Calculated properties

Compound & Theory & Result \\
\hline
Si1−xGex (x = 0.4375)/Si1−xGex (x = 0.59375) heterostructure grown on Si(001) & HSE06 + SOC & CBO (Si0.40625Ge0.59375 relative to Si0.5625Ge0.4375) 0.0628 eV; VBO (Si0.5625Ge0.4375 relative to Si0.40625Ge0.59375) -0.166 eV; calculated Eg(Si0.5625Ge0.4375) 0.816 eV; calculated Eg(Si0.40625Ge0.59375) 0.713 eV \\
P63/mmc Ti2AlN(0001) on P-6m2 ZrTe(11-20) & r2SCAN+rVV10 & work of separation per unit area 3.00 J/m^2; minimum atom–atom distance between film and substrate 2.68 Å; contact potential across the interface 1.23 eV \\